Calculated properties

Crystal  Space group  Theory  Remark  Formation enthalpy [eV per atom]
AgVSi2  #123  rMS-RPBEl  -  0.10
SrCs2H4  #139  OFR2  -  -0.39
Ba2OTe  #129  PBEsol  -  -2.25
Cu2BeSiTe4  #121  mBEEF  doubtful: it includes the strain energy of another functional's geometry  -0.20